First-principles data

r2SCAN+D3(BJ) run on W2S3Te [Pmn21, orthorhombic] finished: computed band gap = 0.9 eV
GGA-PBEsol run on Ga3Al2P4As [Cm] finished: lattice constant a = 12.89 Å, lattice constant b = 3.887 Å, lattice constant c = 9.514 Å, density = 3.700 g/cm³, mean distance to the nearest neighbour = 2.367 Å, β of the conventional cell = 119.5 °
GFN1-xTB (tight binding) run on InGa5P6 [P3m1, trigonal] finished: bulk modulus = 71 GPa
GGA-PBEsol run on Se (selenium) [C2/m, monoclinic], at 6 GPa (remark: doubtful: the k-mesh, or the interpolation on it, may be too coarse) finished: density of states within about 0.2 eV of the Fermi level = 0.127 states/eV per atom
GFN1-xTB (tight binding) run on WS2 (tungsten disulfide) [P-3m1, trigonal] finished: density of states within about 0.2 eV of the Fermi level = 0.373 states/eV per atom, mean Fermi velocity = 4.421 10⁵ m/s, energy relative to the trigonal prismatic (2H) structure = 262.1 meV/atom
GGA-PBEsol run on Fe3MnPtNi [P4mm] (remark: doubtful) finished: volume = 12 Å³ per atom
LDA run on RuNbO4 [Cmmm, orthorhombic], +1.2% uniaxial strain along [100] finished: density of states within about 0.2 eV of the Fermi level = 0.736 states/eV per atom, energy relative to the unstrained cell = 1.723 meV/atom, uniaxial stress, positive in tension = 4.227 GPa
GFN1-xTB (tight binding) run on Bi8Se3S [P3m1, trigonal], +0.8% uniaxial strain along [0001] (remark: doubtful: it relaxed to a cell whose proportions differ from the given one's by over 8%) finished: energy relative to the unstrained cell = 0.122 meV/atom, uniaxial stress, positive in tension = 0.218 GPa
vdW-DF run on CdI2-type tin diselenide, +2% biaxial strain in the (0001) plane finished: energy relative to the unstrained cell = 6.623 meV/atom, mean in-plane stress, positive in tension = 1.679 GPa
GGA-PBE run on TaNb2C3 [Immm], +1.5% biaxial strain in the (001) plane, other dimensions held finished: mean distance to the nearest neighbour = 2.255 Å, shortest distance from Ta to its first shell of neighbours = 2.244 Å, longest distance from Ta to its first shell of neighbours = 2.271 Å
GGA-PBEsol run on Mn2PI [Cm, monoclinic] (remark: doubtful: it includes the strain energy of another functional's geometry) finished: energy of formation = -0.2 eV per atom
GGA-PBE run on V3Ni5C2 [P4/mbm, tetragonal] finished: energy of formation = 0.1 eV per atom